Formula	Symmetry	System	Functional	Remark	Result
DyOF	R-3m	S on F's site	r2SCAN with HSE06 band edges	further charges may be stable	photoluminescence linewidth at room temperature for recombination of a conduction-band electron with the defect in charge state 0 0.66 eV
Bi12GeO20	I23	Pb on Bi's site	r2SCAN with HSE06 band edges	further charges may be stable	photoluminescence linewidth at room temperature for recombination of a conduction-band electron with the defect in charge state 0 0.54 eV
lead bromoiodide	Pnma, #62	oxygen substitutional on iodine (OI)	r2SCAN+rVV10 with HSE06 band edges	further charges may be stable	photoluminescence linewidth at room temperature for recombination of a conduction-band electron with the defect in charge state 0 0.52 eV
Ba<sub>3</sub>Sc<sub>4</sub>O<sub>9</sub>	R-3m, #166	potassium substitutional on barium (KBa), 6c lattice site at (0, 0, 0.42) in reduced coordinates	r2SCAN with HSE06 band edges	further charges may be stable	photoluminescence linewidth at room temperature for recombination of a conduction-band electron with the defect in charge state 0 0.71 eV
apatite-type strontium vanadate fluoride	-	chlorine substitutional on oxygen (Cl<sub>O</sub>), Wyckoff position 12i (0.09, 0.34, 0.57)	r2SCAN with HSE06 band edges	further charges may be stable	spectral width of the emission at room temperature (h⁺ capture, initial q = 0) 0.71 eV
InAlTe<sub>3</sub>	Cc, #9	indium monovacancy (VIn)	r2SCAN+rVV10 with HSE06 band edges	-	spectral width of the emission at room temperature (h⁺ capture, initial q = -2) 0.36 eV
La3Ga5SnO14	P321	Al on Sn's site	r2SCAN with HSE06 band edges	By its imaginary polar vibration the perfect crystal would distort at 0 K, and these numbers are for the undistorted form	photoluminescence linewidth at room temperature for recombination of a conduction-band electron with the defect in charge state 0 0.70 eV
8H-carborundum	-	cobalt substitutional on silicon (CoSi), Wyckoff position 2b at (1/3, 2/3, 0.12)	r2SCAN with HSE06 band edges	-	spectral width of the emission at room temperature (h⁺ capture, initial q = 0) 0.37 eV